Calculated properties

[GGA-PBEsol] CuBOSe (Cc), pressurized to 1.5 GPa: min. optical phonon freq. at Γ (imag. as negative) = 42.35 1/cm, relative permittivity εr (electronic contribution, averaged over directions) = 8.668, n_avg (long-wavelength limit, mean over directions) = 2.944